Simulation summary

Q: What does PBEsol give for Fr5HF4 in No. 87?
A: The static dielectric constant κ is 11.5.

Q: What does r2SCAN give for BeCN2 in No. 119?
A: The static dielectric constant κ is 6.4.

Q: What does r2SCAN give for Na2MgSnSe4 in No. 82 (at 1.5 GPa)?
A: The static dielectric constant κ is 8.5.

Task: estimate the r2SCAN result for K2NaLiTe2 in P-4m2.
Answer: static dielectric constant κ 8.7

Q: What does r2SCAN give for GaAl4P2As3 in No. 119 (under uniaxial strain of -0.75% in the [110] direction)?
A: The static dielectric constant κ is 10.3.

As measured, Ca(La0.5Ta0.5)O3 (alloy, perovskite, P21/c) has a static permittivity of 23 (ceramic, microwave frequency).
Task: estimate the r2SCAN result for Ca2LaTaO6 in No. 148.
Answer: static dielectric constant κ 28.8

Q: What does PBEsol give for Be2ZnCd3Te6 in P1?
A: The static dielectric constant κ is 11.1.

Q: What does PBEsol give for Li2TlAsCl6 in No. 148?
A: The static dielectric constant κ is 18.6.

Q: What does LDA give for LaCoH6 in R-3m (-1.5% biaxial strain in the (0001) plane, other dimensions held)?
A: The static dielectric constant κ is 26.6.

Q: What does PBEsol give for Rb2KIrCl6 in No. 87?
A: The static dielectric constant κ is 7.1.

Task: estimate the PBEsol result for InAsS4 in No. 82.
Answer: static dielectric constant κ 10.5

Task: estimate the PBEsol result for Na2AgNbO4 in No. 121.
Answer: static dielectric constant κ 6.5